- germanium (Ge) in Fd-3m, #227, under equibiaxial tensile strain in the (111) plane, relaxed along the normal: r2SCAN volume change (at 24% biaxial strain) 42.0 %
- Al in Fm-3m, in biaxial tension in (110), equal strains in the plane, free along its normal: r2SCAN (remark: past the first instability in r2SCAN) volume change (at 14% biaxial strain) 21.5 %, volume change (at 16% biaxial strain) 25.0 %, volume change (at 18% biaxial strain) 28.7 %, volume change (at 20% biaxial strain) 32.4 %, volume change (at 22% biaxial strain) 36.0 %
- carbon (C) in Fd-3m, #227, under [110] uniaxial tensile stress: r2SCAN volume change (at 1% tensile strain) 0.9 %, volume change (at 2.5% tensile strain) 2.2 %, volume change (at 5% tensile strain) 4.4 %, volume change (at 7.5% tensile strain) 6.6 %, volume change (at 10% tensile strain) 8.7 %, volume change (at 12.5% tensile strain) 10.9 %
- silicon (Si) in Fd-3m, #227, pure shear stress on the (111) plane in the [-1-12] direction: r2SCAN volume change (at 21% shear strain) -1.0 %
- silicon nitride (Si$_{3}$N$_{4}$) in P6$_{3}$/m, #176, β-Si$_{3}$N$_{4}$-type phase, tensile loading in the [2-1-13] direction, all other stresses zero: r2SCAN volume change (at 15% tensile strain) 5.2 %, volume change (at 17.5% tensile strain) 5.6 %, volume change (at 19.2% tensile strain) 5.3 %, volume change (at 20% tensile strain) 4.7 %
- tantalum (Ta) in Im-3m, #229, pure shear stress on the (112) plane in the [11-1] direction: r2SCAN volume change (at 11.4% shear strain) 0.4 %, volume change (at 12.2% shear strain) 0.5 %, volume change (at 14% shear strain) 0.7 %, volume change (at 17.5% shear strain) 1.1 %, volume change (at 21% shear strain) 1.5 %, volume change (at 24.5% shear strain) 1.9 %
- nickel (Ni) in Fm-3m, #225, under [110] uniaxial tensile stress: PBEsol volume change (at 10% tensile strain) 2.6 %, volume change (at 12.5% tensile strain) 2.5 %
- nickel monoaluminide (NiAl) in Pm-3m, #221, under [111] uniaxial tensile stress: r2SCAN volume change (at 1% tensile strain) 0.6 %, volume change (at 2.5% tensile strain) 1.5 %, volume change (at 5% tensile strain) 2.9 %, volume change (at 7.5% tensile strain) 4.5 %, volume change (at 10% tensile strain) 5.8 %, volume change (at 12.5% tensile strain) 7.2 %
- indium phosphide (InP) in F-43m, #216, pure shear stress on the (001) plane in the [100] direction: r2SCAN volume change (at 1.4% shear strain) 0.0 %, volume change (at 3.5% shear strain) 0.0 %, volume change (at 7% shear strain) -0.1 %, volume change (at 10.5% shear strain) -0.1 %, volume change (at 14% shear strain) -0.2 %, volume change (at 17.5% shear strain) -0.3 %
- silicon carbide (SiC) in F-43m, #216, pure shear stress on the (111) plane in the [-1-12] direction: r2SCAN volume change (at 33.2% shear strain) 1.5 %, volume change (at 35% shear strain) 2.8 %
- TaN in P-6m2, WC-type structure, under a constant hydrostatic pressure of 8 GPa, in tension along [0001], other stresses relaxed, stress and strain counted from the hydrostatic state: r2SCAN (remark: past the first instability in r2SCAN) volume change (at 32.5% tensile strain) 26.1 %, volume change (at 35% tensile strain) 28.1 %, volume change (at 37.5% tensile strain) 29.5 %
- silica (SiO$_{2}$) in P3$_{1}$21, #152, α-quartz phase, strained along the (10-10) normal, zero transverse strain: r2SCAN volume change (at 1.2% tensile strain) 1.2 %, volume change (at 3% tensile strain) 3.0 %, volume change (at 6% tensile strain) 6.0 %, volume change (at 7.5% tensile strain) 7.5 %, volume change (at 9% tensile strain) 9.0 %, volume change (at 12% tensile strain) 12.0 %
- molybdenum disilicide (MoSi$_{2}$) in I4/mmm, #139, C11b structure, uniaxial tension along [110], all other stress components relaxed: r2SCAN volume change (at 1% tensile strain) 0.8 %, volume change (at 2.5% tensile strain) 1.9 %, volume change (at 5% tensile strain) 3.9 %, volume change (at 7.5% tensile strain) 5.9 %, volume change (at 10% tensile strain) 7.9 %
- ruthenium aluminide (RuAl) in Pm-3m, #221, pure shear stress on the (123) plane in the [-1-11] direction: r2SCAN (remark: past the first instability in r2SCAN) volume change (at 21% shear strain) 1.7 %, volume change (at 24.5% shear strain) 2.2 %, volume change (at 26.2% shear strain) 2.4 %, volume change (at 28% shear strain) 2.7 %
- lithium tantalate (LiTaO$_{3}$) in R3c, #161, LiNbO$_{3}$-type, (0001)[1-100] shear, other stress components relaxed: r2SCAN volume change (at 15.8% shear strain) 3.9 %, volume change (at 17.5% shear strain) 5.3 %
- aluminum arsenide (AlAs) in F-43m, #216, under [111] uniaxial tensile stress: r2SCAN volume change (at 1% tensile strain) 0.6 %, volume change (at 2.5% tensile strain) 1.6 %, volume change (at 5% tensile strain) 3.2 %, volume change (at 7.5% tensile strain) 5.0 %, volume change (at 10% tensile strain) 6.9 %, volume change (at 12.5% tensile strain) 8.9 %
- gallium nitride (GaN) in P6$_{3}$mc, #186, B4 structure, tensile axis ∥ [2-1-13], uniaxial stress state: r2SCAN volume change (at 15% tensile strain) 7.2 %, volume change (at 17.5% tensile strain) 8.4 %, volume change (at 20% tensile strain) 9.6 %, volume change (at 21.2% tensile strain) 10.4 %, volume change (at 22.5% tensile strain) 15.3 %
- gallium arsenide (GaAs) in F-43m, #216, ordered alloy formed by replacing 1 out of every 8 Ga atoms with Mg, neutral Ga$_{7}$MgAs$_{8}$ supercell, space group F-43m, uniaxial tension along [111], all other stress components relaxed: r2SCAN volume change (at 14.4% tensile strain) 9.2 %, volume change (at 15% tensile strain) 9.7 %, volume change (at 15.6% tensile strain) 10.2 %, volume change (at 16.2% tensile strain) 10.8 %, volume change (at 17.5% tensile strain) 12.0 %
- TiN in Fm-3m, in compression along [111], other stresses relaxed: r2SCAN volume change (at 0.8% compressive strain) -0.4 %, volume change (at 2% compressive strain) -1.0 %, volume change (at 4% compressive strain) -2.0 %, volume change (at 6% compressive strain) -2.8 %, volume change (at 8% compressive strain) -3.7 %, volume change (at 10% compressive strain) -4.7 %
- Mo in Im-3m, in shear on (110) along [001], other stresses relaxed: r2SCAN volume change (at 1.4% shear strain) 0.0 %, volume change (at 3.5% shear strain) 0.1 %, volume change (at 7% shear strain) 0.2 %, volume change (at 10.5% shear strain) 0.5 %, volume change (at 14% shear strain) 0.9 %, volume change (at 17.5% shear strain) 1.3 %
- Al2O3 in R-3c, corundum-type structure, in shear on (0001) along [-1100], other stresses relaxed: r2SCAN (remark: past the first instability in r2SCAN) volume change (at 21% shear strain) 4.8 %, volume change (at 22.8% shear strain) 5.8 %, volume change (at 24.5% shear strain) 7.0 %
- ruthenium (Ru) in P6$_{3}$/mmc, #194, under [10-11] uniaxial tensile stress: r2SCAN volume change (at 1% tensile strain) 0.5 %, volume change (at 2.5% tensile strain) 1.3 %, volume change (at 5% tensile strain) 2.5 %, volume change (at 7.5% tensile strain) 3.7 %, volume change (at 8.8% tensile strain) 4.1 %, volume change (at 10% tensile strain) 4.5 %
- aluminum nitride (AlN) in P6$_{3}$mc, #186, wurtzite phase, tensile loading in the [2-1-10] direction under 4 GPa constant confining pressure, remaining stresses relaxed, stress and strain measured from the hydrostatically compressed state: r2SCAN volume change (at 15% tensile strain) 2.8 %, volume change (at 16.2% tensile strain) 1.7 %
- cobalt disilicide (CoSi$_{2}$) in Fm-3m, #225, fluorite structure, [100] tension at a constant hydrostatic pressure of 4 GPa, other stress components relaxed, stress and strain relative to the hydrostatic state: r2SCAN (remark: run without spin, though a magnetic state lies lower at the highest stress; past the first instability in r2SCAN) volume change (at 15% tensile strain) 4.0 %, volume change (at 17.5% tensile strain) 4.7 %, volume change (at 20% tensile strain) 5.7 %, volume change (at 22.5% tensile strain) 6.7 %, volume change (at 25% tensile strain) 7.9 %, volume change (at 27.5% tensile strain) 9.1 %